Computed values

GeV2S4Se2 (space group P-3m1) by rVV10 -> bulk modulus B 39 GPa
hexagonal Ga4MgSr (space group P6/mmm) by PBEsol -> bulk modulus B 47 GPa
tetragonal Au2CdNb (space group P4/mmm) by PBEsol -> bulk modulus B 148 GPa
tetragonal GaMgPd (space group I4mm) by PBEsol -> bulk modulus B 92 GPa
orthorhombic BaFeO5Sr2 (space group Immm) by PET-OMat-S (machine-learned potential) -> bulk modulus B 92 GPa
Y3LiNiCuAl3 (space group P-6) by PBEsol -> bulk modulus B 74 GPa
tetragonal AlCu2GaSe4 (space group I-42m) by vdW-DF-cx -> bulk modulus B 68 GPa
Ag2Au2Br3Cl5 (space group P1) by SevenNet-0+D3(BJ) (machine-learned potential) -> bulk modulus B 12 GPa